Calculated properties

| Formula | Space group | Method | Remark | Result |
|---|---|---|---|---|
| vertical SnSe2/PtTe2 heterostructure of monolayers | - | r2SCAN+rVV10 | unreliable, as it has next to no gap | binding energy E_b 14.4 meV/Å²; separation between the two sheets 3.54 angstrom; interface dipole (ID) 0.370 eV |
| Pm-3m SrTiO3(100) covered by P6/mmm LaCu2(10-11) | - | r2SCAN+rVV10 | this method failed a lab check: work of separation | W_sep 2.31 J m-2 |
| R-3m SrZrN2(10-14) on Fd-3m Ge(110) | - | r2SCAN+rVV10 with HSE06 band edges | - | valence band discontinuity ΔE_v (positive if higher in SrZrN2) -1.03 eV; conduction band discontinuity ΔE_c (positive if higher in SrZrN2) -0.556 eV |
| F-43m CdS(110) covered by Fm-3m CoSi2(110) | - | r2SCAN+rVV10 | this method failed a lab check: work of separation | W_sep 0.957 J m-2 |
| Fm-3m Cu(100) covered by C2/m Ta2Te3(20-1), lattice match 2 | - | r2SCAN+rVV10 | - | W_sep 1.09 J m-2; shortest distance across the interface 2.55 angstrom; contact potential 0.227 eV |
| PbHf0.75Sn0.25O3/LaAl0.25Y0.75O3 on LaScO3(001) | - | a dielectric-dependent hybrid+SOC | this method failed a lab check: barrier for electrons | conduction band discontinuity ΔE_c (positive if higher in LaAl0.25Y0.75O3) 2.80 eV |
| vertical Cu2WS4/HfS2 heterostructure of monolayers | - | HSE06 with r2SCAN's spin-orbit shift | - | calculated E_g(HfS2) 2.01 eV; calculated E_g(Cu2WS4) 2.48 eV |
| R-3c IrF3(10-14) covered by Aea2 Si2CN4(100) | - | r2SCAN+rVV10 | - | shortest distance across the interface 1.64 angstrom |
| Im-3m W(100) covered by P2_1/c Pt5Se4(001), lattice match 4 | - | r2SCAN+rVV10 | - | W_sep 3.16 J m-2; shortest distance across the interface 2.45 angstrom; contact potential 0.886 eV |
| Cmc2_1 ZrGeTe4(010) deposited on R-3m Bi2Se3(0001) | - | r2SCAN+rVV10 with HSE06 band edges | - | valence band discontinuity ΔE_v (positive if higher in ZrGeTe4) 0.972 eV; conduction band discontinuity ΔE_c (positive if higher in ZrGeTe4) 1.39 eV |
| ML HfSe2/W(110) | - | r2SCAN+rVV10 | - | ideal work of separation (unrelaxed) 1.34 J m-2; sheet-to-surface distance 2.43 angstrom; work function Φ of the contact 4.98 eV; vacuum-level shift ΔE_vac upon sheet adsorption -0.184 eV |
| Pnma Sr2Ge(001) covered by R-3c LaAlO3(01-12), lattice match 3 | - | r2SCAN+rVV10 | - | shortest distance across the interface 2.39 angstrom |
| Pnma La2TiO5(001) covered by Im-3m Ta(110), lattice match 2 | - | r2SCAN+rVV10 | this method failed a lab check: work of separation | W_sep 2.06 J m-2 |
| I4_1/amd ScVO4(101) covered by Pmmn RuB2(001) | - | r2SCAN+rVV10 | - | shortest distance across the interface 2.12 angstrom; dipole-induced potential shift at the interface 0.0708 eV |
| Ima2 Sr2In2O5(100) covered by Fm-3m TiN(100) | - | r2SCAN+rVV10 | - | shortest distance across the interface 1.72 angstrom |
| Fm-3m PrH2(110)/Pnnm CaBr2(010) interface, lattice match 2 | - | r2SCAN+rVV10 with HSE06 band edges | this method failed a lab check: a barrier's change between two metals on one substrate; 4f levels left out | Φ_Bn 0.990 eV; Φ_Bp 4.90 eV |
| AlP0.3125As0.6875–GaP0.375As0.625 heterointerface on GaAs(001) | - | HSE06+SOC | - | conduction band discontinuity ΔE_c (positive if higher in GaP0.375As0.625) 0.253 eV; valence band discontinuity ΔE_v (positive if higher in AlP0.3125As0.6875) -0.577 eV; calculated E_g(AlP0.3125As0.6875) 1.93 eV; calculated E_g(GaP0.375As0.625) 1.61 eV |
| Pm-3m VTc(110) on P63/mmc AgAlO2(10-10) | - | r2SCAN+rVV10 | this method failed a lab check: work of separation | W_sep 2.67 J m-2 |
| Fd-3m Si(111) on Fm-3m CeO2(111) | - | r2SCAN+rVV10 with HSE06 band edges | - | valence band discontinuity ΔE_v (positive if higher in Si) 1.77 eV; conduction band discontinuity ΔE_c (positive if higher in Si) -0.590 eV |
| Cs3Rb(SeO3)2 | P-3m1 | r2SCAN+rVV10 | - | volume per atom 23 Å^3/atom |
| Pbcn W2C(010) on Pnma SnS(100) | - | r2SCAN+rVV10 | - | shortest distance across the interface 2.30 angstrom |
| Bi(0001) in contact with Al-terminated Ti2AlN(0001) | - | r2SCAN+rVV10 | - | W_sep 0.800 J m-2; adhesion work (no more than twice the surface energy of the metal) 0.622 J m-2; contact angle θ 0 degrees; separation between the metal and substrate slabs 2.61 angstrom |
| Pnma GdScO3(001) covered by P4mm BaTiO3(110) | - | r2SCAN+rVV10 | - | W_sep 2.78 J m-2; shortest distance across the interface 2.05 angstrom |
| Fm-3m Rb2TeCl6(111) covered by Fm-3m Rh(111) | - | r2SCAN+rVV10 | this method failed a lab check: work of separation | W_sep 0.829 J m-2 |